Calculations on willemite-II Si₃N₄ (space group No. 220) ((110) in-plane biaxial strain of -4.5%) with GGA-PBEsol yield a static dielectric constant of 9.9. In the lab, unstrained Si3N4 (amorphous) shows a static permittivity of 7 (low-frequency).
Calculations on In₃CuAg₂Au₉ (space group No. 156) (at 4 GPa) with GGA-PBE yield a N(E) within ~0.4 eV of EF of 0.318 states/eV per atom.